First-principles data

Al2CoSi2 [C2/m, #12] by r2SCAN => volume 13.9 Å³ per atom
C14H11ClN2OS [P-1, #2] by r²SCAN+rVV10 => volume 10.5 Å³ per atom